rVV10 gives a 2D slab of ZrTiSnS6 (space group R3) (2 ML) a mean nearest-neighbour (NN) spacing of 2.491 Å, a geometric thickness (center to center of the outermost atoms) of 8.744 Å and a mean layer spacing of 5.830 Å.
r2SCAN+SOC predicts that Pt2Au2Cu3 (space group P-1) (remark: doubtful: it includes the strain energy of another functional's geometry) has an E_form of -0.1 eV/atom.